First-principles data

Task: estimate the HSE06 result for Pd₂Si (space group P6̄2m, hexagonal).
Answer: calculated E_g 0.00 eV
In the lab, it shows a band gap of 0 eV (a metal, no gap).

Task: estimate the r²SCAN result for a neutral Co-on-Ge antisite in Co6AlGe (space group P4/mmm) (32-atom cell).
Answer: mean outward relaxation of the nearest neighbours around the defect -0.007 Å and maximum change in position of a host atom 0.041 Å

Task: estimate the HSE03 result for Cl at the S position in 2H-TaS₂ (1 in 16) (remark: doubtful: the cells may differ in a second way, such as a distortion that only some of them made, so their differences needn't come from the stated change).
Answer: density of states within about 0.4 eV of the Fermi energy 0.411 states/eV per atom

Q: What does rev-vdW-DF2 give for the SrPb₂F₆(001) surface (space group Immm, orthorhombic) (6.2 Å film)?
A: The electron affinity is 2.29 eV.

Task: estimate the LDA result for Co4Si3Ge (space group Cm).
Answer: density of states within about 0.4 eV of the Fermi energy 0.589 states/eV per atom

Q: What does HSE06 give for the Mg₂CuNiGe₂(010) surface (space group Ibam, orthorhombic) (12.3 Å film)?
A: The calculated E_g is 0.00 eV.

Q: What does HLE17 give for Ca2Cu3AlGe4 (space group P-4m2)?
A: The density of states within about 0.4 eV of the Fermi energy is 0.308 states/eV per atom.

Task: estimate the PBEsol result for Ge substituting for As in Sr2SbSnAs (space group P-1) (1 in 6) (remark: doubtful: the moment doesn't fit the electron count, so bands are partly filled on this k-mesh).
Answer: total magnetic moment per cell 0.670 μB and largest local spin magnetic moment μ_spin 0.119 μB

Task: estimate the PET-OMat-S (machine-learned potential) result for Cu substituting for Rh in RhInBi (space group F-43m) (1 in 8).
Answer: substitution energy E_sub 0.55 eV

Task: estimate the TM result for Be₂Hf (space group P6/mmm, hexagonal).
Answer: volume 12.8 Å³/atom

Q: What does DD-r²SCANH give for Zn substituting for Tl (site 1 of 2) in RbScTl2Cl6 (space group R3) (25% Zn)?
A: The calculated E_LUMO − E_HOMO is 2.422 eV, the total magnetic moment per cell is 1 μB and the largest local spin magnetic moment μ_spin is 0.356 μB.

Q: What does rVV10 give for Sb at the Se position (site 2 of 5) in Ga₄Al₄Te₃Se₅ (space group P3m1, trigonal) (1 in 20)?
A: The substitution energy E_sub is 1.97 eV.